Within rev-vdW-DF2//r2SCAN+rVV10, the reaction Sc(HCOO)2* + F* → Sc vacancy + ScF(HCOO)2(g) at a top Sc atom (originally bonded to 6 F) on sixfold-coordinated site on ScF3(100) (in-plane supercell area: 1.62 nm2) (remark: not checked against measurements; includes a rearrangement of the surface; the vacancy's form may be peculiar to r2SCAN+rVV10) is found to have an etch product desorption energy of 4.61 eV. Hg on Mg's site in MgO [Fm-3m] (net spin 1 μB at charge -1 and 0 μB at charge -2) was studied in HSE06 (remark: such values missed their lab check), where its spectral width of the emission at T = 0 K (h⁺ capture, initial q = -2) equals 0.68 eV. Within HSE06 on r2SCAN geometries, a Zn atom (bonded to 4 O; 2.77 Å from the defect) at interstitial H (charge -1; as a hydroxyl; nearest metals Ga at 2.4 Å, Ga at 2.7 Å, Ga at 2.7 Å, In at 2.7 Å and In at 2.8 Å) in amorphous indium gallium zinc oxide with an atomic ratio of In:Ga:Zn = 1:3:2 (remark: such values missed their lab check; a learned potential made the glass; metals trap two of the electrons, and in HSE06 such forms are almost never as stable as charge +1) is found to have a ⁶⁷Zn quadrupole coupling constant (C_Q) of 17.1 MHz. Within HSE06-D3(BJ)//r2SCAN+rVV10, the reaction PdI* + Cl* + HI(g) → PdI2* + HCl(g) at a top Pd atom (originally bonded to 4 Cl) on α-PdCl2(110) (in-plane supercell area: 1.55 nm2) (remark: not checked against measurements) is found to have a ΔE_rxn for the ligand-uptake step of -0.83 eV. Within HSE06, Ca on Ga's site next to P on N's site in wurtzite GaN [P63mc] (net spin 0 μB at charge +1 and 1 μB at charge 0, in a metastable form at charge +1) (remark: it has rearranged away from the named sites; the carrier changes its orbital on the way; one vibration describes it poorly; from an extrapolated curve; such barriers missed their lab check, and real ones can be far lower) is found to have an electron capture barrier Eb (classical, CCD, initial charge state q = +1) of 0.07 eV and a height of the crossing point above the initial-state minimum in the configuration coordinate diagram, hole capture at q = 0 of 0.35 eV. Within r2SCAN+rVV10, the polar Pca2₁ phase of ZrO2 with 6.25 cat.% Sr and 6.25 cat.% W (mechanically free, single SQS configuration Zr28Sr2W2O64, uniform polarization flip, spacer layers turn polar and polar layers turn into spacers) is found to have a saddle-point volume per cation site of 34.62 Å³ and a calculated energy band gap (at the transition state) of 3.02 eV. Within r2SCAN + Landauer transport, C at the Σ3 (111)[1-10] symmetric tilt grain boundary (coherent twin) in fcc Rh (interstitial, 1.33 solute atoms per nm²) (remark: this method missed its lab check on pure metals' clean boundaries; the solute hardly binds there; the solute's site lies off the boundary plane; may not be converged) is found to have a change in specific resistance relative to the clean grain boundary of 0.031 fΩ m², a specific resistance (resistance × area) of 0.105 fΩ m², an average probability of electron reflection of 18.8 % and a Landauer conductance per unit area of 1.797 ×10¹⁵ S/m². Within RPBE//r2SCAN+rVV10, the reaction YH3* → Y vacancy + YH3(g) at a top Y atom (originally bonded to 3 O and 3 F) on surface-fluorinated bixbyite Y2O3(111) (F coverage: 3.1 atoms/nm²) (in-plane supercell area: 1.94 nm2) (remark: not checked against measurements) is found to have an etch product desorption energy of 6.66 eV.